Q: What does r²SCAN give for an O atom (bonded to 1 In, 1 Ga and 2 Zn; 3.86 Å from the defect) at interstitial H (charge -1; as a hydroxyl; nearest metals In at 2.5 Å, Zn at 2.7 Å, Zn at 2.7 Å, Zn at 2.7 Å and Zn at 2.7 Å) in amorphous In-Ga-Zn oxide (In:Ga:Zn = 1:1:4) (remark: not checked against measurements; a learned potential made the glass; metals trap two of the electrons, and in HSE06 such forms are almost never as stable as charge +1; includes a lasting rearrangement of the glass; without the cell's charged background, about 0.2 eV higher per unit of positive charge; with the core hole its sign may differ)?
A: The initial-state O 1s binding-energy shift (relative to its element's mean in the defect-free film) is 0.12 eV and the initial-state O 1s binding-energy shift (relative to the same atom without the defect) is 0.04 eV.

Q: What does rev-vdW-DF2 give for the reaction HCO* → CH* + O* on Al-terminated θ-CuAl2(001) (remark: not checked against measurements)?
A: The reaction energy (each species adsorbed separately) is -1.94 eV.

Task: estimate the PBEsol ΔSCF on r2SCAN+rVV10 geometries result for a surface Ru atom (bonded to 9 Ru, and to 2 O of the adsorbate; 0.1 Å above the adsorbate-free surface's top heavy atom) beside reacted O2 (split into 2 × O (on Ru)) on Ru(0001) (clean surface) (coverage 0.99 per nm²) (remark: other products may be lower).
Answer: core-level Ru 3d5/2 binding energy (from the Fermi level, calibrated to one measured line) 280.15 eV and core-level Ru 3d5/2 binding-energy shift (relative to the substrate's own line) 0.15 eV

Task: estimate the r²SCAN result for a freestanding [100]-oriented nanowire, 1.23 nm in diameter, of Ir (No. 225) (32 atoms per repeat).
Answer: mean change in bond length on relaxing from the ideal cut -1.7 % and largest distance between nuclei across the wire 10.9 Å

Q: What does transition-state theory on ωB97M-V//r2SCAN+rVV10 give for the reaction Hf(NMe2)4 → HfC8H24N4(H)* (in which the surface's O-H bond parts, with what it took from the surface in brackets; Hf(NMe2)4 = tetrakis(dimethylamido)hafnium) at a full inhibitor layer of hexanethiol (bound by HexSH + OH* → C6H13S* + H2O; 4.2 per nm²) on OH-terminated amorphous HfO$_{2}$ (6.7 OH nm⁻²) (1.19 nm² cell, gas at 10 Pa) (remark: not checked against measurements; one patch of a glass that a learned potential made; with estimated vibrations)?
A: The Arrhenius activation energy of the reaction from the adsorbed state (250 °C) is 1.56 eV, the log10 of the rate constant of the reaction from the adsorbed state in s⁻¹ (250 °C) is -7.8 and the log10 of the forward rate per site in s⁻¹, ignoring the reverse reaction (250 °C) is -15.5.

Task: estimate the PBEsol + Boltzmann transport result for SiC/Mo(100) interface with a thin melt-quenched SiC layer on bcc Mo (layer of 44 atoms per nm², mean of 2 samples, 159 Å² surface cell) (remark: the same calculation in r2SCAN missed its lab check; a learned potential made the layer; the bare face reconstructs in this cell).
Answer: diffuseness 1 - p of electron scattering (share of drift momentum lost, 0 if specular) 0.594 and added resistivity times thickness per surface of a thick film 7.28 μΩ cm nm

Q: What does r2SCAN-D4//ωB97X-D3(BJ) give for the gas-phase dissociative electron attachment e⁻ + GeCl3(StBu) → GeCl2(StBu)⁻ + Cl (remark: not checked against measurements)?
A: The thermochemical threshold energy at 0 K is 0.52 eV.

Task: estimate the rev-vdW-DF2//r2SCAN+rVV10 result for the etch step F2(g) → F (on a further Si) + F (on the site's own Si), with the surface's Si-Si (the named bond) and Si-Si parted (the first reaction of F2 near the Si-Si back bond of (*Si)2SiF2; once the site has reacted with 1 HF) on (111) surface of silicon with one H atop every top-layer Si atom (1.15 nm² cell) (remark: not checked against measurements).
Answer: adsorption energy before reaction (negative if bound) -0.09 eV and reaction energy (from the separated reactants to the product) -5.91 eV

Task: estimate the r2SCAN+rVV10 result for a gain peak (mostly the bend of NH bonded to Hf and Si) in the infrared difference spectrum (after less before, reacting groups only, field normal to the surface, 20 cm-1 line width) of the step N-H* + Hf(MeCp)2Me(OMe) → N-Hf(MeCp)2(OMe)* + CH4 on β-Si3N4(0001) with 6.0 NH2 and 6.0 NH per nm² (1.5 nm² cell) (remark: such values missed their lab check in r2SCAN+rVV10; the product may have lower forms).
Answer: harmonic wavenumber 1096 cm-1

Task: estimate the harmonic transition-state theory on RPBE//rev-vdW-DF2 result for the bond scission of adsorbed CH$_{2}$CO that gives CHCO* and H* on rhodium (111).
Answer: log10 of the forward rate constant in s⁻¹ (200 °C) 10.6, log10 of the forward rate constant in s⁻¹ (300 °C) 11.2, log10 of the forward rate constant in s⁻¹ (400 °C) 11.6, log10 of the backward rate constant in s⁻¹ (300 °C, per site at unit coverages) 7.2 and log10 of the reaction probability per collision from the gas (300 °C) -0.3

Q: What does ωB97X-D3(BJ) give for the protolysis reaction IrF$_{6}$(g) + HN(CH$_{3}$)$_{2}$(g) → Ir(N(CH$_{3}$)$_{2}$)F$_{5}$(g) + HF(g) (remark: spin-contaminated)?
A: The activation entropy at 298 K and 1 bar (from separated reactants, doublet path) is -132.2 J/(mol K) and the zero-point contribution to the activation enthalpy (from separated reactants, doublet path) is -9.3 kJ/mol.

Q: What does PBEsol+SOC + Boltzmann transport give for D022 Al3Hf(112) under a thin melt-quenched Al2O3 layer (layer of 52 atoms per nm², mean of 2 samples, 116 Å² surface cell) (remark: the same calculation in r2SCAN missed its lab check on pure metals; a learned potential made the layer)?
A: The diffuseness 1 - p of electron scattering (share of drift momentum lost, 0 if specular) is 0.854, the added resistivity times thickness per surface of a thick film (averaged over current directions) is 22.83 μΩ cm nm, the added resistivity times thickness per surface of a thick film (current along [11-1]) is 26.43 μΩ cm nm and the added resistivity times thickness per surface of a thick film (current along [1-10]) is 19.24 μΩ cm nm.